* amorphous InGaZnO4 with 6.9 OH per nm², C atom (in C3H9Si; bonded to 3 H and Si; one of 3 alike) of the adsorbed product of the step O-H* + SiMe3(NMe2) → O-SiMe3* + HNMe2, coverage 0.86 per nm²: r2SCAN ΔSCF on r2SCAN+rVV10 geometries (remark: not checked against measurements; one small patch, and a learned potential made the glass; the surface is metastable, as it has a lower form; the product may have lower forms) C 1s BE shift (initial-state only, vs. C bound to 3 H and Si in TMSDMA gas) 0.00 eV
* clean Si(100)-p(2×2) with buckled dimers, C atom (in C5H5; bonded to H and 2 C; C-C 1.36 to 1.47 Å; one of 2 alike) of the adsorbed product of the step MgCp2 → Mg(C5H5)* + C5H5*, 0.85 nm⁻² coverage: r2SCAN ΔSCF on r2SCAN+rVV10 geometries (remark: not checked against measurements; the product may have lower forms) initial-state part of the C 1s binding-energy shift relative to C bonded to H, 2 C and Mg in gas-phase MgCp2 1.70 eV